Computed values

With TASK, we obtain for O_i point defect near the interface of a-Al₂O₃ on a-InGaZnO₄ (within amorphous Al₂O₃, 5.0 Å off interface 2, attached to 1 O in charge state q = +2, to 3 Al in charge state q = -2) (remark: one site in one model; shallow levels aren't counted; its depth differs with its charge) an equilibrium trap charge state with E_F at E_v of a-InGaZnO₄ of 2 e and a stable charge state with the Fermi level at the conduction band minimum of a-InGaZnO₄ of -2 e. With HISS, we obtain for Cu replacing Ga near the interface of an amorphous SiO₂ layer on amorphous InGaZnO₄ (distance from interface 1 into the amorphous InGaZnO₄: 2.8 Å) (remark: one site in one model; shallow levels aren't counted; includes a wider rearrangement of the stack) an equilibrium trap charge state with E_F at E_v of a-InGaZnO₄ of 2 e and a stable charge state with the Fermi level at the conduction band minimum of a-InGaZnO₄ of -2 e. Calculations on Cu replacing Ga near the interface of an amorphous HfO₂ layer on amorphous InGaZnO₄ (distance from interface 1 into the amorphous InGaZnO₄: 3.1 Å) with HSE06 (remark: one site in one model; shallow levels aren't counted) yield an equilibrium trap charge state with E_F at E_v of a-InGaZnO₄ of 0.00 e and a stable charge state with the Fermi level at the conduction band minimum of a-InGaZnO₄ of -1 e.